Simulation summary

revPBE gives cubic HfO₂ an energy relative to the Pca21 structure of 59.48 meV/atom.